Simulation summary

Compound; Space group; Theory; Result
ordered ZrSSe0.5Te0.5; No. 156; PBE+D3(BJ); "theoretical density 5.226 g cm⁻³; average nearest-neighbor distance 2.653 angstrom; a-axis length 3.700 angstrom; ⟨dNN⟩ (Zr site, 6-fold coordination) 2.674 angstrom"
AlInO3; No. 161; GGA-PBEsol; calculated band gap 2.40 eV